Simulation summary

| formula | system | method | remark | result |
|---|---|---|---|---|
| surface reaction cyclo[CH(SiI$_{2}$)CHCHCHCH](ads) → cyclo[CH(SiI)CHCHCHCH](ads) + I(ads) on CoSi(100) with mixed Co/Si termination | - | RPBE//rev-vdW-DF2 | a bond is so stretched that an adsorbate may be little more than its pieces | reaction barrier measured from the adsorbed reactant 0.28 eV |
| the reaction RuO(C6H6)* → RuO* + C6H6* on Ru(10-11) | - | RPBE//rev-vdW-DF2 | close to its periodic image, so may depend on the cell's size | reaction barrier measured from the adsorbed reactant 0.35 eV |
| decomposition of surface-bound CH$_{3}$C(C)NCHC to surface-bound CH$_{2}$C(C)NCHC and hydrogen adatom on Ni(111) | - | RPBE//rev-vdW-DF2 | - | reaction barrier measured from the adsorbed reactant 1.68 eV |
| reaction Hf(N(CH3)2)* → Hf(CH3NCH2)* + H* on Hf/N-terminated HfN(100) | - | r2SCAN+rVV10//rev-vdW-DF2 | the same calculation in rev-vdW-DF2 missed its lab check; the program warned about an electronic state; the barrier may be too low, as DFT didn't follow the whole path | reaction barrier measured from the adsorbed reactant 0.58 eV |
| Mo(NH)I* → Mo(NH)* + I* on the Mo/N-terminated β-Mo$_{2}$N(001) surface | - | optB88-vdW//rev-vdW-DF2 | the same calculation in rev-vdW-DF2 missed its lab check; the program warned about an electronic state | reaction barrier measured from the adsorbed reactant 0.43 eV |
| surface reaction Al(N(CH$_{3}$)$_{2}$)2(acac)(ads) → Al(N(CH$_{3}$)$_{2}$)2(ads) + acac(ads) on Al/Rh-terminated RhAl(110) | acac: acetylacetonate | r2SCAN+rVV10//rev-vdW-DF2 | the same calculation in rev-vdW-DF2 missed its lab check; the saddle has no imaginary mode on a rigid slab; the barrier may be too low, as DFT didn't follow the whole path; a much lower path may exist | reaction barrier measured from the adsorbed reactant 1.44 eV; E$_{a}$,app (from the gas-phase reactant) -1.25 eV |
| the reaction SiCl* → Cl* + Si* on Si-terminated tetragonal MoSi2(112) precovered with 4.8 Si per nm² | 1.24 nm² cell | rev-vdW-DF2 | this method missed its lab check on clean surfaces' barriers; the barrier may be far too high, as the path may not begin at the reactant's lowest pose; the surface itself rearranges; a lower path, on which other bonds change too, may exist | reaction barrier measured from the adsorbed reactant 0.99 eV |
| MoF$_{6}$* → MoF$_{5}$* + F* on Mo(110) with 10.7 × 10¹⁴ F atoms/cm² present beforehand | simulation cell of 1.12 nm² in the surface plane | r2SCAN+rVV10//rev-vdW-DF2 | the same calculation in rev-vdW-DF2 missed its lab check on clean surfaces' barriers; the layer rearranges into a higher form than its reference, and a lower one may exist; the layer has a lower arrangement that the search missed; DFT didn't follow the whole path | reaction barrier measured from the adsorbed reactant 0.18 eV |
| the reaction CF3C(O)CC(CF3)O* → CC(CF3)O* + CF3CO* on Ir(111) | - | optB88-vdW//rev-vdW-DF2 | the same calculation in rev-vdW-DF2 missed its lab check | reaction barrier measured from the adsorbed reactant 0.70 eV |
| decomposition of adsorbed CH$_{3}$CH$_{2}$CH$_{3}$ to adsorbed CH$_{3}$CH$_{2}$CH$_{2}$ and adsorbed H on the nitrogen-terminated (10$\bar{1}$1) face of ε-TaN | - | optB88-vdW//rev-vdW-DF2 | the same calculation in rev-vdW-DF2 missed its lab check | reaction barrier measured from the adsorbed reactant 0.45 eV; E$_{a}$,app (from the gas-phase reactant) -0.30 eV |
| surface decomposition of SiI$_{3}$* to SiI$_{2}$* + I* on the Si termination of TiSi$_{2}$(111) in the C54 phase | - | rev-vdW-DF2 | this method missed its lab check | reaction barrier measured from the adsorbed reactant 0.08 eV |
| reaction SiO* → O* + Si* on Ru/Si-terminated CsCl-type RuSi(110) | - | optB88-vdW//rev-vdW-DF2 | the same calculation in rev-vdW-DF2 missed its lab check; a pose that displaces a surface atom is lower | reaction barrier measured from the adsorbed reactant 0.82 eV |
| reaction SiCl$_{2}$SiCl$_{3}$* → SiCl$_{3}$* + SiCl$_{2}$* on Si-terminated PtSi(011) (axes b < a < c) | - | RPBE//rev-vdW-DF2 | the saddle is mainly another motion than the bond's breaking; further bonds break past the saddle | reaction barrier measured from the adsorbed reactant 1.00 eV |
| elementary step SiICH2CHCH2* → SiCH2CHCH2* + I* on the Si-terminated (011) surface of MnP-type RhSi (axes b < a < c) | - | RPBE//rev-vdW-DF2 | - | reaction barrier measured from the adsorbed reactant 0.22 eV |
| the reaction SiH2* → SiH* + H* on Si-terminated tetragonal WSi2(112) | - | RPBE//rev-vdW-DF2 | the barrier may be too low, as DFT didn't follow the whole path | reaction barrier measured from the adsorbed reactant 0.63 eV |
| H loss from CH$_{2}$CHC* to give CHCHC* and H* on the Si-terminated (210) facet of TiSi (axis convention b < c < a) | - | RPBE//rev-vdW-DF2 | - | reaction barrier measured from the adsorbed reactant 1.00 eV |
| surface decomposition of TaH$_{3}$* to TaH$_{2}$* + H* on the Si termination of TaSi$_{2}$(10$\bar{1}$2) | - | optB88-vdW//rev-vdW-DF2 | the same calculation in rev-vdW-DF2 missed its lab check; the surface itself rearranges | reaction barrier measured from the adsorbed reactant 0.43 eV |
| the reaction SiH3SiH2* → SiH3* + SiH2* on Si-terminated ZrSi2(021) (axes c < a < b) | - | optB88-vdW//rev-vdW-DF2 | the same calculation in rev-vdW-DF2 missed its lab check | reaction barrier measured from the adsorbed reactant 0.54 eV |
| the reaction SiBr4* → SiBr3* + Br* on Si-terminated NbSi2(10-12) | - | RPBE//rev-vdW-DF2 | the reactant is unbound in this method, so this means little | reaction barrier measured from the adsorbed reactant 0.55 eV |
| the reaction CH3OH* → CH2OH* + H* on Ni-terminated δ-Ni2Si(100) (axes b < a < c) | - | RPBE//rev-vdW-DF2 | - | reaction barrier measured from the adsorbed reactant 1.11 eV; E$_{a}$,app (from the gas-phase reactant) 0.77 eV |
| N loss from HCN* to give CH* and N* on the Si-terminated (210) facet of HfSi (axis convention b < c < a) | - | rev-vdW-DF2 | this method missed its lab check | reaction barrier measured from the adsorbed reactant 0.77 eV; E$_{a}$,app (from the gas-phase reactant) -1.01 eV |
| dissociation of adsorbed COOH into adsorbed CO and OH on the Si-terminated NiSi$_{2}$(111) surface | - | r2SCAN+rVV10//rev-vdW-DF2 | the same calculation in rev-vdW-DF2 missed its lab check | reaction barrier measured from the adsorbed reactant 0.73 eV |
| reaction COOH* → CO* + OH* on Si-terminated IrSi(011) (axes b < a < c) | - | RPBE//rev-vdW-DF2 | the saddle is mainly another motion than the bond's breaking | reaction barrier measured from the adsorbed reactant 0.93 eV |
| the reaction CHOH* → COH* + H* on N/Ti-terminated TiN(100) | - | rev-vdW-DF2 | this method missed its lab check | reaction barrier measured from the adsorbed reactant 1.25 eV |
| reaction Mo((CH3)3CN)* → Mo(CH3C(CH2)(CH3)N)* + H* on Si-terminated Mo5Si3(110) | - | r2SCAN+rVV10//rev-vdW-DF2 | the same calculation in rev-vdW-DF2 missed its lab check | reaction barrier measured from the adsorbed reactant 2.19 eV |
| reaction Ru(acac)2(CO)2* → Ru(acac)(CO)2* + acac* on Al-terminated RuAl(100) | acac: acetylacetonate | RPBE//rev-vdW-DF2 | - | reaction barrier measured from the adsorbed reactant 0.28 eV; E$_{a}$,app (from the gas-phase reactant) -1.26 eV |
| decomposition of adsorbed Al(CH3CH(CH3)O)Cl2 to adsorbed AlCl2 and CH3CH(CH3)O fragments on the Al-terminated (110) surface of γ-TiAl | - | rev-vdW-DF2 | this method missed its lab check | reaction barrier measured from the adsorbed reactant 0.83 eV; E$_{a}$,app (from the gas-phase reactant) -1.78 eV |
| ligand dissociation step (cyclo[C(CHCH$_{3}$)CHCHCHCH])Rh(CHD)(ad) → cyclo[C(CHCH$_{3}$)CHCHCHCH](ad) + Rh(CHD)(ad) on the (111) facet of Rh | chd: 1,3-cyclohexadiene | optB88-vdW//rev-vdW-DF2 | the same calculation in rev-vdW-DF2 missed its lab check; the barrier may be far too high, as the path may not begin at the reactant's lowest pose; the saddle is mainly another motion than the bond's breaking | reaction barrier measured from the adsorbed reactant 0.76 eV |
| SiN* → N* + Si* on Al-terminated θ-CuAl$_{2}$(001) | - | r2SCAN+rVV10//rev-vdW-DF2 | the same calculation in rev-vdW-DF2 missed its lab check; the saddle has no imaginary mode on a rigid slab | reaction barrier measured from the adsorbed reactant 0.48 eV |
| bond-breaking step that turns adsorbed C$_{2}$H$_{5}$ into adsorbed CH$_{3}$CH plus hydrogen adatom on Al/Co-terminated CoAl(110) | - | optB88-vdW//rev-vdW-DF2 | the same calculation in rev-vdW-DF2 missed its lab check | reaction barrier measured from the adsorbed reactant 0.30 eV |